- amorphous Bi68Ga22Pb10 oxide: r2SCAN+rVV10 (remark: a learned potential made the glass) density 7.714 g/cm³, Young's modulus 42.1 GPa, mean coordination of the cations 4.66, mean bond length 2.202 Å, formation energy -1.42 eV/atom
- amorphous arsenic-antimony-selenium (5 at.% As, 30 at.% Sb and 65 at.% Se): r2SCAN+rVV10 (remark: a learned potential made the glass) density 5.031 g/cm³, Young's modulus 19.0 GPa, mean bond length 2.592 Å, formation energy -0.128 eV/atom
- amorphous Y-doped SiO₂ (7 cation % Y): r2SCAN+rVV10 (remark: a learned potential made the glass) density 2.370 g/cm³, Young's modulus 62.4 GPa, mean coordination of the cations 4.09, mean bond length 1.675 Å, formation energy -3.00 eV/atom
- amorphous Fe70B20Ta10: DFT (r2SCAN) (remark: a learned potential made the glass) density 8.854 g/cm³, mean coordination 12.2, mean bond length 2.516 Å, formation energy 0.0212 eV/atom
- amorphous Hf₁₉.₂Si₁₉.₂O₃₀.₈N₃₀.₈: r2SCAN+rVV10 (remark: a learned potential made the glass) density 6.676 g/cm³, Young's modulus 154 GPa, mean coordination of the cations 4.96, mean bond length 1.963 Å, formation energy -2.31 eV/atom
- amorphous Si76B24 oxynitride with 76% N: r2SCAN+rVV10 (remark: a learned potential made the glass) density 2.793 g/cm³, Young's modulus 199 GPa, mean coordination of the cations 3.79, mean bond length 1.669 Å, formation energy -1.39 eV/atom
- amorphous Si45Ta45La10 oxynitride with 34% N: a learned potential density 5.588 g/cm³, number density 70.51 atoms/nm³, mean coordination of the cations 4.909
- amorphous Si₂₇.₄Al₁₄.₁O₂₄N₃₄.₆: r2SCAN+rVV10 (remark: a learned potential made the glass) density 3.009 g/cm³, Young's modulus 196 GPa, mean coordination of the cations 4.13, mean bond length 1.763 Å, formation energy -1.87 eV/atom